Simulation summary

La2SiBr2 (P-3m1) by r2SCAN+rVV10 => me* (∥ ab) 0.29 m_e, electron effective mass along c 1.0 m_e
Rb3NaU3Se8 (C2/m) by r2SCAN+rVV10 => electron effective mass along the a axis 1.6 m_e, effective mass of electrons along the crystallographic b axis 4.0 m_e
CrTiF6 (C2/m) by r2SCAN+U => effective mass of electrons along the crystallographic b axis 0.90 m_e, electron effective mass along c 1.0 m_e
LiSrAcS3 (P21/m) by r2SCAN+rVV10 => effective mass of electrons along the crystallographic b axis 0.38 m_e, effective electron mass at 4° to the c direction 0.41 m_e, me* at 4° from the (100) plane normal 1.6 m_e